Computed values

With r²SCAN+SOC, we obtain for the SrCa2Au3(110) surface (P4/mmm) (7.7-Å-thick slab) a vacuum work function of 2.78 eV.
Calculations on the CaZnIn4(110) surface (Cmcm) (8.6-Å-thick slab) with MACE-MPA-0 (machine-learned potential) yield a γ_surf of 0.51 J/m².
With GGA-PBEsol, we obtain for HgB2SnO6 (R-3) a theoretical band gap of 1.76 eV.
With GGA-PBEsol, we obtain for BaSrGa4Te8 (C222) a speed of sound (shear waves, polycrystal) of 1.660 km/s and an elastic Debye temperature θD of 171.2 K.
With LDA, we obtain for a (0001) film of NiCu2Al2 (about 10 Å thick (on the ordered crystal's own axes), with Mn for the outermost Al) a theoretical band gap of 0.00 eV.
Calculations on a (010) surface slab of MnIr5 (about 11 Å thick, with platinum in place of the outermost iridium) with LDA yield a theoretical band gap of 0.00 eV.
Calculations on a neutral titanium antisite on the platinum site in TiIrPt2 (P4/mmm) (32-atom simulation cell) with r²SCAN yield a N(E) within ~0.4 eV of EF of 0.504 states/eV per atom.
Calculations on iron at the lead position (site 2 of 2) in Pb3O4 (Pbam) (site fraction 1/12) with optB88-vdW+U yield a total magnetization of the cell of 4 Bohr magnetons and a max. atomic spin moment ms of 3.728 Bohr magnetons.
With LDA, we obtain for Zr2TaMoC4 (P1) a N(E) within ~0.4 eV of EF of 0.374 states/eV per atom.
With optB88-vdW, we obtain for Zr2PdSi2 (P4/mbm) a N(E) within ~0.4 eV of EF of 0.425 states/eV per atom.
Calculations on a neutral Sb vacancy (site 1 of 2) in a sheet of Sb3Se4 (28-atom cell, Sb-rich) with PET-OMat-S (machine-learned potential) yield a formation energy of -0.70 eV.
Calculations on Sb substituting for S (site 1 of 2) in UScS3 (Cmcm) (8.33% Sb) with GGA-PBEsol yield a N(E) within ~0.4 eV of EF of 1.297 states/eV per atom, a spin polarisation near the Fermi level of 78.75 %, a total magnetization of the cell of 9.302 Bohr magnetons and a max. atomic spin moment ms of 1.960 Bohr magnetons.
With LDA, we obtain for the (110) surface of AgZn2Ga (P4/mmm) (9.6 Å film) (remark: doubtful) a N(E) within ~0.2 eV of EF of 0.214 states/eV per atom.
Calculations on the Ca2Ag(100) surface (I4/mcm) (14.8-Å-thick slab) with HSE06 yield a N(E) within ~0.2 eV of EF of 0.667 states/eV per atom.
Calculations on the (010) surface of Cs2AgCuO4 (Amm2) (13.0 Å film) with r²SCAN+rVV10 yield an electron affinity (EA) of 2.76 eV.
Calculations on the CsC(010) surface (Pnma) (7.4-Å-thick slab) with HSE06 (remark: doubtful: the cells may differ in a second way, such as a distortion that only some of them made, so their differences needn't come from the stated change) yield a theoretical band gap of 2.79 eV.
With AM05, we obtain for a neutral tantalum antisite on the vanadium site in TaNb4VC3 (P3m1) (36-atom simulation cell) a N(E) within ~0.4 eV of EF of 0.497 states/eV per atom.
With HSE06, we obtain for indium at the titanium position (5-fold site) in HfTi2GeO8 (Cm) (site fraction 1/6) a substitutional energy of 6.56 eV.
Calculations on Ag8Si3GeS12 (P1) with HSE06 yield an average volume per atom of 22.2 Å3/atom.
With GGA-PBEsol, we obtain for the (110) surface of VRhSb (F-43m) (4.2 Å film) a γ_surf of 1.43 J/m².
With r²SCAN+D3(BJ)-ATM, we obtain for ordered Hf0.4Zr0.6Se2 (C2/m) an average volume per atom of 25.7 Å3/atom.
Calculations on a neutral Ir-on-Cu antisite in Ti2Ir2NiCuGa2 (P-4m2) (32-atom cell) with GGA-PBEsol yield a N(E) within ~0.4 eV of EF of 0.611 states/eV per atom.
Calculations on a (001) surface slab of SrMgZn (thickness: approx. 8 Å, indexing: ordered cell, substitution: Ca for outermost Sr) with LDA+U+SOC yield a N(E) within ~0.2 eV of EF of 0.713 states/eV per atom.
Calculations on Al2InAs3 (Cmc2_1) with HSE06 yield an electron effective mass of 0.10 mₑ.
Calculations on copper at the silver position in Pd5Au4Ag2 (P-1) (site fraction 1/6) with GGA-PBEsol yield a substitutional energy of 0.06 eV.
Calculations on boron at the carbon position (next to 2 Al) in Y5Al3C4 (P4/mbm) (12.5% B substitution) with r²SCAN yield a length of lattice vector a of 10.92 Å, a c lattice constant of 3.565 Å, an avg. dopant–NN distance (2 neighbors) of 2.099 Å and a per-atom volume change ΔV/V0 of 1.727 %.
With r²SCAN, we obtain for Ti8FeCo3In4 (P1) an average volume per atom of 16.7 Å3/atom.
Calculations on the (100) surface of Ta7Nb (I4/mmm) (9.3 Å film) with GGA-PBEsol (remark: doubtful) yield a N(E) within ~0.2 eV of EF of 1.380 states/eV per atom.
With LDA (VWN), we obtain for MoP (P3m1) a N(E) within ~0.4 eV of EF of 0.418 states/eV per atom.
Calculations on a neutral oxygen-site vacancy in La2Y4Sn3O2 (I4/mmm) (33-atom supercell, referenced to the pure elements) with WC (remark: doubtful: it includes the strain energy of another functional's geometry) yield a formation energy of 6.75 eV.
Calculations on a neutral tantalum-site vacancy (14-fold site) in Ta3Ni2 (I4/mmm) (25-atom simulation cell) with HSE06 yield a N(E) within ~0.4 eV of EF of 0.568 states/eV per atom.
With r²SCAN+D3(BJ), we obtain for arsenic at the sulfur position (site 1 of 4) in Bi5SbS4Te5 (P3m1) (site fraction 1/12) a substitutional energy of 1.29 eV.